Task: estimate the r2SCAN ΔSCF on r2SCAN+rVV10 geometries result for a C atom (bonded to 3 H and Si; C-Si 1.86 Å; one of 2 alike) of intact adsorbed SiMe3(NMe2) on Ru(0001), with a quarter layer of O in hcp hollows (2×2) (coverage 0.99 per nm²) (remark: its lab check passed, but had no case like this; the hole is probably overscreened in this small cell).
Answer: C 1s XPS peak position on a Fermi-referenced binding-energy scale calibrated with one measured line 284.31 eV

Task: estimate the HSE06 ΔSCF on r2SCAN+rVV10 geometries result for a C atom (in C6H17HfN2O; bonded to 2 H, N and C; one of 2 alike) of the adsorbed product of the step O-Hf(NEtMe)3* + H2O → O-Hf(NEtMe)2(OH)* + HNEtMe (earlier: Hf(NEtMe)4 binds at O-H and loses NEtMe as HNEtMe) on low-cristobalite SiO2 (101) facet terminated by single silanols at 4.9/nm² (surface coverage 0.61 nm⁻²) (remark: its lab check passed, but had no case like this; the product may have lower forms).
Answer: EB(C 1s) (adsorbate-free surface E_vac = 0, calibrated to one experimental line) 290.62 eV

Task: estimate the r2SCAN ΔSCF on r2SCAN+rVV10 geometries result for a C atom (bonded to 3 H and C; one of 3 alike) of intact adsorbed AlEt3 on TiN(111) slab capped by a complete O plane in place of the next N plane, with one O–H bond per three capping O atoms (surface coverage 1.08 nm⁻²) (remark: its lab check passed, but had no case like this; an idealized termination; the hole is probably overscreened in this small cell).
Answer: C 1s XPS peak position on a Fermi-referenced binding-energy scale calibrated with one measured line 284.56 eV

Q: What does PBEsol ΔSCF on r2SCAN+rVV10 geometries give for a C atom (in C12H11Mo; bonded to H, 2 C and Mo, and to Mo of the surface; C-C 1.43 to 1.45 Å, C-Mo 2.22 Å, C-surface Mo 2.35 Å) of reacted Mo(C6H6)2 (split into C12H11Mo (on Mo) and H (on Mo)) on Mo(110) (clean surface) (surface coverage 0.89 nm⁻²) (remark: its lab check passed, but had no case like this; other products may be lower)?
A: The C 1s XPS peak position on a Fermi-referenced binding-energy scale calibrated with one measured line is 284.79 eV.